Calculated properties

When Ru(10-11) substrate under thermal ALD of Ru (Ru(dmpd)2 dose, then O2, then H2) (doses: 10 Pa for 2 s then 100 Pa for 10 s then 100 Pa for 10 s, with 5 s purges, dmpd: 2,4-dimethylpentadienyl) is calculated with a mean-field microkinetic model on RPBE//rev-vdW-DF2 (worse than guessing on published processes) (remark: this model missed its lab check; the model has no sink for the precursor's carbon, so any that stays limits growth; saturation is unsure, as dense layers rebuild the surface; etching; that may be false, as this functional puts deposition too far uphill; etching may be this functional's error), the net number of Ru atoms deposited per unit area per cycle at 400 °C is -0.61 atoms/nm².